Calculated properties

Formula	Space group	System	Functional	Mean electron effective mass [electron masses]
ordered W₀.₅Mo₀.₅S₀.₇₅Se₁.₂₅	No. 8	ε_biax = +2% in the (100) plane, all other strains zero	optB88-vdW	0.56
KSr₂AsBr₂	No. 187	-	PBE+D2	0.23
cubic CsO4Cl	F-43m	-1% uniaxial strain along [110]	PBE+D3(BJ)	0.57
Mg3Al2SnO8	Cm	-	r²SCAN+D3(BJ)	0.37
ordered Sn₀.₅Ge₀.₅O₂	No. 113	-	DFT-PBEsol	0.19
YSc₂In₂N₅	No. 44	under biaxial strain of -1% in the (001) plane	optB88-vdW	0.28
aluminium oxide	No. 148	+2% axial strain along [0001] at fixed cross-section	DFT-r2SCAN	0.39
pyrochlore Bi2Sn2O7	Fd-3m	+4.5% biaxial strain in the (001) plane	WC	0.40
ordered Hf₀.₂₅Zr₀.₅Ti₀.₂₅O₂	No. 6	+3.6% axial strain along [100] at fixed cross-section	PBE+U	1.21
ZrSeS	P3m1	on the lattice of SnSeS	r²SCAN+D3(BJ)	0.67
Sc₂InGaSiO₈	No. 8	-	DFT-PBEsol	0.47
HfS2	P63mc	-	optB86b-vdW	0.61